{"compound": "orthorhombic ZrCu₄Al₈", "space_group": "Immm, No. 71", "system": "neutral Al monovacancy (V_Al) (site 3 of 4), 26-atom cell", "method": "DFT-PBEsol", "density of states within about 0.4 eV of the Fermi level [states/eV per atom]": 0.290}
{"compound": "NiV2Se6", "space_group": "C2/m", "system": "As substituting for Se (site 2 of 3), 1 in 18", "method": "BEEF-vdW", "density of states within about 0.4 eV of the Fermi level [states/eV per atom]": 0.421}
{"compound": "cubic MgCo₆GaC₂", "space_group": "Fm3̄m, No. 225", "system": "neutral Ga monovacancy (V_Ga), 40-atom cell", "method": "HSE12s", "density of states within about 0.4 eV of the Fermi level [states/eV per atom]": 0.365, "spin polarisation near the Fermi level [%]": -66.35, "net spin moment of the cell [μB]": 43.48, "largest spin moment on one atom [μB]": 1.993}
{"compound": "monoclinic Sr₃Mg₂In₉", "space_group": "C2/m, No. 12", "system": "neutral Mg monovacancy (V_Mg), 28-atom cell", "method": "r2SCAN+SOC", "density of states within about 0.4 eV of the Fermi level [states/eV per atom]": 0.355}
{"compound": "MgCu5", "space_group": "F-43m", "system": "neutral Mg-on-Cu antisite (6-fold site), 48-atom cell", "method": "DFT (r2SCAN)", "density of states within about 0.4 eV of the Fermi level [states/eV per atom]": 0.346}
{"compound": "face-centered tetragonal In", "system": "substitutional vanadium atom, 1 in 32", "method": "DFT (r2SCAN)", "density of states within about 0.4 eV of the Fermi level [states/eV per atom]": 0.450, "spin polarisation near the Fermi level [%]": 7.38, "net spin moment of the cell [μB]": 3.198, "largest spin moment on one atom [μB]": 3.163}
{"compound": "orthorhombic TaMo₁₁Ir₄", "space_group": "Immm, No. 71", "system": "close pair", "method": "r2SCAN+rVV10", "density of states within about 0.4 eV of the Fermi level [states/eV per atom]": 0.996}
{"compound": "monoclinic Ta₃W₃S₆SbTe₅", "space_group": "Cm, No. 8", "system": "middle pair", "method": "r2SCAN+rVV10+SOC", "density of states within about 0.4 eV of the Fermi level [states/eV per atom]": 0.315}
{"compound": "monoclinic ZrTiSeTe₃", "space_group": "Pm, No. 6", "method": "HSE06+D3(BJ)", "remark": "doubtful: the average over energy may be far from the value at the Fermi level itself, and can even change the other way", "density of states within about 0.4 eV of the Fermi level [states/eV per atom]": 0.222}
{"compound": "tetragonal Zr₄CuP", "space_group": "P4/mcc, No. 124", "system": "neutral Cu monovacancy (V_Cu), 24-atom cell", "method": "hybrid DFT (HSE06)", "density of states within about 0.4 eV of the Fermi level [states/eV per atom]": 0.668}
{"compound": "tetragonal La₄SbTe₇", "space_group": "P4̄m2, No. 115", "system": "I at the Te position (I_Te) (site 2 of 5), 1 in 14", "method": "WC", "density of states within about 0.4 eV of the Fermi level [states/eV per atom]": 0.213}
{"compound": "A15 Cr₃Ge", "system": "Cu at the Ge position (Cu_Ge), 1 in 8", "method": "DFT (r2SCAN)", "density of states within about 0.4 eV of the Fermi level [states/eV per atom]": 0.698}
{"compound": "rhombohedral Na₂AgPbCl₆", "space_group": "R3, No. 146", "system": "neutral Cl monovacancy (V_Cl) (site 2 of 2), 30-atom cell", "method": "DFT (LDA)", "density of states within about 0.4 eV of the Fermi level [states/eV per atom]": 0.290}
{"compound": "monoclinic HfTaNbWSi₂", "space_group": "Cm, No. 8", "method": "SCAN+rVV10", "density of states within about 0.4 eV of the Fermi level [states/eV per atom]": 0.583, "energy of mixing from HfTa2WSi2 and HfNb2WSi2 in the Fmm2 structure [meV/atom]": -1.095}
{"compound": "rhombohedral Ta₅V₂C₇", "space_group": "R3̄m, No. 166", "method": "DFT-PBEsol", "density of states within about 0.4 eV of the Fermi level [states/eV per atom]": 0.378}
{"compound": "tetragonal Ti₅Ta₃N₄", "space_group": "P4mm, No. 99", "system": "Cl at the N position (Cl_N) (site 4 of 4), 1 in 16", "method": "DFT (r2SCAN)", "density of states within about 0.4 eV of the Fermi level [states/eV per atom]": 0.668}
{"compound": "RhCuAl2", "space_group": "Fm-3m", "system": "Sn substituting for Al, 1 in 16", "method": "r2SCAN+SOC", "density of states within about 0.4 eV of the Fermi level [states/eV per atom]": 0.353}
{"compound": "hexagonal WAl₅", "space_group": "P6₃22, No. 182", "system": "Zn at the W position (Zn_W), 1 in 8", "method": "mBEEF", "density of states within about 0.4 eV of the Fermi level [states/eV per atom]": 0.251}
{"compound": "orthorhombic Sn₄Sb₃Te", "space_group": "Cmmm, No. 65", "system": "neutral Sn monovacancy (V_Sn) (next to 5 Sb and 1 Te), 32-atom cell", "method": "DFT (r2SCAN)", "density of states within about 0.4 eV of the Fermi level [states/eV per atom]": 0.464}
{"compound": "tetragonal Sc₅As₄Se", "space_group": "I4/m, No. 87", "system": "neutral interstitial Sc (Scᵢ), 30-atom cell", "method": "r2SCAN-L", "density of states within about 0.4 eV of the Fermi level [states/eV per atom]": 0.456}
{"compound": "cubic Pt₇Sb", "space_group": "Fm3̄m, No. 225", "system": "neutral Pt on the Sb site (Pt_Sb), 32-atom cell", "method": "DFT (r2SCAN)", "density of states within about 0.4 eV of the Fermi level [states/eV per atom]": 1.151}
{"compound": "monoclinic Hf₂NiGeSi", "space_group": "C2/m, No. 12", "method": "BEEF-vdW", "density of states within about 0.4 eV of the Fermi level [states/eV per atom]": 0.486}
{"compound": "In5NAs3Sb", "space_group": "R3m", "method": "HSEsol", "density of states within about 0.4 eV of the Fermi level [states/eV per atom]": 0.060}
{"compound": "A15 Ta₃Sn", "system": "Ca at the Sn position (Ca_Sn), 1 in 8", "method": "r2SCAN+SOC", "density of states within about 0.4 eV of the Fermi level [states/eV per atom]": 0.903}
{"compound": "monoclinic HfNb₂Mo₈", "space_group": "C2/m, No. 12", "method": "r2SCAN+rVV10+SOC", "density of states within about 0.4 eV of the Fermi level [states/eV per atom]": 0.568}
{"compound": "hexagonal Zn₂In₃", "space_group": "P6₃/mmc, No. 194", "method": "r2SCAN+D3(BJ)-ATM+SOC", "density of states within about 0.4 eV of the Fermi level [states/eV per atom]": 0.352}
{"compound": "trigonal Sr₃NbAl₂O₉", "space_group": "P3̄m1, No. 164", "system": "neutral Sr monovacancy (V_Sr) (site 2 of 2), 45-atom cell", "method": "DFT (LDA)", "density of states within about 0.4 eV of the Fermi level [states/eV per atom]": 0.443}
{"compound": "monoclinic Ta₃WSe₈", "space_group": "Cm, No. 8", "method": "r2SCAN+D3(BJ)", "density of states within about 0.4 eV of the Fermi level [states/eV per atom]": 0.422}
{"compound": "orthorhombic Ta₃W₂Mo", "space_group": "Cmmm, No. 65", "system": "neutral Ta on the W site (Ta_W) (site 2 of 3), 36-atom cell", "method": "hybrid DFT (HSE06)", "density of states within about 0.4 eV of the Fermi level [states/eV per atom]": 0.659}
{"compound": "Mg5Pd", "space_group": "P4/mmm", "method": "DFT-PBEsol", "density of states within about 0.4 eV of the Fermi level [states/eV per atom]": 0.374}
{"compound": "monoclinic CuAg₂Ni₃O₆", "space_group": "C2/m, No. 12", "method": "DFT (r2SCAN)", "density of states within about 0.4 eV of the Fermi level [states/eV per atom]": 0.335, "spin polarisation near the Fermi level [%]": 96.47, "largest spin moment on one atom [μB]": 1.005, "energy of mixing from CuNiO2 and AgNiO2 in the R-3m structure [meV/atom]": 6.389}
{"compound": "cubic TiFeIrIn", "space_group": "F4̄3m, No. 216", "method": "OFR2", "density of states within about 0.4 eV of the Fermi level [states/eV per atom]": 0.459}